At the r2SCAN with a full core hole level, the O atom (of those within 4 Å) whose 1s level changes most at an O vacancy (charge +2) in amorphous In-Ga mixed oxide with a molar In-to-Ga ratio of 1:5 (remark: such values missed their lab check; a learned potential made the glass; some sites aren't minima in HSE06; most sites include a lasting rearrangement of the glass) shows an onset of the O K-edge absorption (where the cross-section reaches 0.25 Mb, with 1 eV broadening, calibrated to ZnO's measured peak, mean over 38 sites) of 532.44 eV, an onset of the O K-edge absorption (where the cross-section reaches 0.25 Mb, with 1 eV broadening, calibrated to ZnO's measured peak, lowest of 38 sites) of 529.95 eV, an onset of the O K-edge absorption (where the cross-section reaches 0.25 Mb, with 1 eV broadening, calibrated to ZnO's measured peak, highest of 38 sites) of 533.41 eV, a scatter (1σ) of the onset of the O K-edge absorption (over 38 sites) of 0.61 eV, an onset of the O K-edge absorption (where the cross-section reaches 0.25 Mb, with 1 eV broadening, calibrated to ZnO's measured peak, mean over the 4 sites where it's bonded to 2 Ga) of 531.58 eV and an onset of the O K-edge absorption (where the cross-section reaches 0.25 Mb, with 1 eV broadening, calibrated to ZnO's measured peak, mean over the 20 sites where it's bonded to 3 Ga) of 532.73 eV. According to LAK with a full core hole on r2SCAN geometries, an O atom (neighbours Ga at 1.83 Å (which has 4 O), Zn at 2.03 Å (4 O), In at 2.17 Å (5 O)) in InGaZnO₄ in a low-density amorphous state at 4.75 g/cm³ (defect-free, melt-quenched sample 7, broadened by 1 eV, energy scale aligned to the experimental peak of ZnO) (remark: such values missed their lab check; a learned potential made the glass) has an onset of the O K-edge absorption (where the cross-section reaches 0.25 Mb) of 531.77 eV, a centroid of the O K-edge absorption (over 528 to 548 eV) of 538.47 eV and a peak energy of the O K-edge absorption (the only peak) of 533.8 eV. At the r2SCAN with half a core hole level, an O atom (neighbours Ga at 1.92 Å (which has 4 O), In at 2.11 Å (5 O), In at 2.17 Å (5 O), In at 2.27 Å (6 O)) in amorphous oxide with a metal composition of In:Ga:Zn = 2:1:1 (defect-free, melt-quenched sample 5, broadened by 1 eV, energy scale aligned to the experimental peak of ZnO) (remark: such values missed their lab check; a learned potential made the glass) shows an onset of the O K-edge absorption (where the cross-section reaches 0.25 Mb) of 531.90 eV, a centroid of the O K-edge absorption (over 528 to 548 eV) of 538.62 eV, a peak energy of the O K-edge absorption (1st of 3 peaks) of 533.8 eV, a peak energy of the O K-edge absorption (2nd of 3 peaks) of 538.2 eV and a peak energy of the O K-edge absorption (3rd of 3 peaks) of 545.1 eV. At the r2SCAN with half a core hole level, an O atom (neighbours Ga at 1.93 Å (which has 5 O), Zn at 1.96 Å (4 O), Zn at 2.07 Å (5 O), In at 2.30 Å (6 O)) in amorphous oxide with a metal composition of In:Ga:Zn = 2:1:3 (defect-free, melt-quenched sample 5, broadened by 1 eV, energy scale aligned to the experimental peak of ZnO) (remark: such values missed their lab check; a learned potential made the glass) shows an onset of the O K-edge absorption (where the cross-section reaches 0.25 Mb) of 531.96 eV, a centroid of the O K-edge absorption (over 528 to 548 eV) of 538.94 eV, a peak energy of the O K-edge absorption (1st of 4 peaks) of 534.5 eV, a peak energy of the O K-edge absorption (2nd of 4 peaks) of 537.2 eV, a peak energy of the O K-edge absorption (3rd of 4 peaks) of 539.4 eV and a peak energy of the O K-edge absorption (4th of 4 peaks) of 542.9 eV. At the r2SCAN with a full core hole level, an O atom (neighbours Zn at 1.92 Å (which has 4 O), Zn at 2.00 Å (4 O), In at 2.05 Å (6 O)) in amorphous oxide with a metal composition of In:Ga:Zn = 2:1:2 (defect-free, melt-quenched sample 7, broadened by 1 eV, energy scale aligned to the experimental peak of ZnO) (remark: such values missed their lab check; a learned potential made the glass) shows an onset of the O K-edge absorption (where the cross-section reaches 0.25 Mb) of 530.97 eV, a centroid of the O K-edge absorption (over 528 to 548 eV) of 538.63 eV, a peak energy of the O K-edge absorption (1st of 4 peaks) of 532.7 eV, a peak energy of the O K-edge absorption (2nd of 4 peaks) of 535.0 eV, a peak energy of the O K-edge absorption (3rd of 4 peaks) of 539.6 eV and a peak energy of the O K-edge absorption (4th of 4 peaks) of 544.1 eV. At the r2SCAN with a full core hole level, an O atom (neighbours Ga at 1.87 Å (which has 4 O), Zn at 2.02 Å (4 O), Ga at 2.15 Å (5 O), Zn at 2.20 Å (4 O)) in amorphous oxide with a metal composition of In:Ga:Zn = 1:4:1 (defect-free, melt-quenched sample 4, broadened by 1 eV, energy scale aligned to the experimental peak of ZnO) (remark: such values missed their lab check; a learned potential made the glass) shows an onset of the O K-edge absorption (where the cross-section reaches 0.25 Mb) of 532.20 eV, a centroid of the O K-edge absorption (over 528 to 548 eV) of 538.47 eV, a peak energy of the O K-edge absorption (1st of 3 peaks) of 534.3 eV, a peak energy of the O K-edge absorption (2nd of 3 peaks) of 539.7 eV and a peak energy of the O K-edge absorption (3rd of 3 peaks) of 544.6 eV. At the r2SCAN with a full core hole level, an O atom (neighbours Ga at 1.86 Å (which has 4 O), In at 2.11 Å (5 O), In at 2.29 Å (6 O), In at 2.39 Å (7 O)) in amorphous In-Ga mixed oxide with a molar In-to-Ga ratio of 2:1 (defect-free, melt-quenched sample 8, broadened by 1 eV, energy scale aligned to the experimental peak of ZnO) (remark: such values missed their lab check; a learned potential made the glass) shows an onset of the O K-edge absorption (where the cross-section reaches 0.25 Mb) of 531.84 eV, a centroid of the O K-edge absorption (over 528 to 548 eV) of 538.87 eV, a peak energy of the O K-edge absorption (1st of 4 peaks) of 533.6 eV, a peak energy of the O K-edge absorption (2nd of 4 peaks) of 536.4 eV, a peak energy of the O K-edge absorption (3rd of 4 peaks) of 539.8 eV and a peak energy of the O K-edge absorption (4th of 4 peaks) of 546.2 eV. At the r2SCAN with a full core hole level, a random O atom in amorphous Ga-Zn oxide (Ga:Zn = 1:2) (defect-free) (remark: such values missed their lab check; a learned potential made the glass) shows an onset of the O K-edge absorption (where the cross-section reaches 0.25 Mb, with 1 eV broadening, calibrated to ZnO's measured peak, mean over 56 sites) of 532.43 eV, an onset of the O K-edge absorption (where the cross-section reaches 0.25 Mb, with 1 eV broadening, calibrated to ZnO's measured peak, lowest of 56 sites) of 531.50 eV, an onset of the O K-edge absorption (where the cross-section reaches 0.25 Mb, with 1 eV broadening, calibrated to ZnO's measured peak, highest of 56 sites) of 533.28 eV, a scatter (1σ) of the onset of the O K-edge absorption (over 56 sites) of 0.34 eV, an onset of the O K-edge absorption (where the cross-section reaches 0.25 Mb, with 1 eV broadening, calibrated to ZnO's measured peak, mean over the 12 sites where it's bonded to 2 Ga and 1 Zn) of 532.59 eV and an onset of the O K-edge absorption (where the cross-section reaches 0.25 Mb, with 1 eV broadening, calibrated to ZnO's measured peak, mean over the 5 sites where it's bonded to 2 Ga and 2 Zn) of 532.64 eV. At the r2SCAN with half a core hole level, an O atom (neighbours Ga at 1.93 Å (which has 4 O), Zn at 1.97 Å (4 O), Zn at 1.99 Å (3 O), In at 2.16 Å (5 O); 2.54 Å from the defect) at an O vacancy (charge +2; the missing O was bonded to 1 Ga and 3 Zn; nearest metals Zn at 2.0 Å, Zn at 2.5 Å, Zn at 2.8 Å, Zn at 2.8 Å and Ga at 3.0 Å) in amorphous oxide with a metal composition of In:Ga:Zn = 1:3:6 (spectrum broadened by 1 eV, photon energies calibrated using the experimental ZnO peak) (remark: such values missed their lab check; a learned potential made the glass; includes a lasting rearrangement of the glass) shows an onset of the O K-edge absorption (where the cross-section reaches 0.25 Mb) of 532.63 eV, a centroid of the O K-edge absorption (over 528 to 548 eV) of 538.87 eV, a peak energy of the O K-edge absorption (1st of 2 peaks) of 535.2 eV and a peak energy of the O K-edge absorption (2nd of 2 peaks) of 544.2 eV. According to r2SCAN with a full core hole, an O atom (neighbours Zn at 1.90 Å (which has 4 O), Zn at 1.98 Å (4 O), Zn at 2.00 Å (4 O), In at 2.13 Å (5 O)) in amorphous In-Zn oxide (In:Zn = 1:1) (defect-free, quenched sample 7, 1 eV broadening, energy scale calibrated to ZnO's measured peak) (remark: such values missed their lab check; a learned potential made the glass) has an onset of the O K-edge absorption (where the cross-section reaches 0.25 Mb) of 532.30 eV, a centroid of the O K-edge absorption (over 528 to 548 eV) of 538.70 eV, a peak energy of the O K-edge absorption (1st of 3 peaks) of 535.2 eV, a peak energy of the O K-edge absorption (2nd of 3 peaks) of 537.8 eV and a peak energy of the O K-edge absorption (3rd of 3 peaks) of 542.4 eV. According to r2SCAN with a full core hole, an O atom (neighbours Ga at 1.80 Å (which has 4 O), Ga at 1.87 Å (5 O), Ga at 1.88 Å (5 O)) in amorphous Ga-Zn mixed oxide with a molar Ga-to-Zn ratio of 1:1 (defect-free, melt-quenched sample 2, broadened by 1 eV, energy scale aligned to the experimental peak of ZnO) (remark: such values missed their lab check; a learned potential made the glass) has an onset of the O K-edge absorption (where the cross-section reaches 0.25 Mb) of 533.04 eV, a centroid of the O K-edge absorption (over 528 to 548 eV) of 539.45 eV, a peak energy of the O K-edge absorption (1st of 3 peaks) of 534.7 eV, a peak energy of the O K-edge absorption (2nd of 3 peaks) of 539.4 eV and a peak energy of the O K-edge absorption (3rd of 3 peaks) of 542.2 eV. According to r2SCAN with half a core hole, the mean spectrum of 8 random O atoms in amorphous In-Zn oxide (In:Zn = 5:1) (defect-free, quenched sample 6, 1 eV broadening, energy scale calibrated to ZnO's measured peak) (remark: such values missed their lab check; a learned potential made the glass) has an onset of the O K-edge absorption (where the cross-section reaches 0.25 Mb) of 531.37 eV, a centroid of the O K-edge absorption (over 528 to 548 eV) of 538.34 eV, a peak energy of the O K-edge absorption (1st of 2 peaks) of 533.4 eV and a peak energy of the O K-edge absorption (2nd of 2 peaks) of 539.2 eV.